## (001)-oriented brownmillerite FeMnCa2O5 surface, 2 O termination above O, from the bulk band edges
r2SCAN+U results
ionization potential: 5.50 eV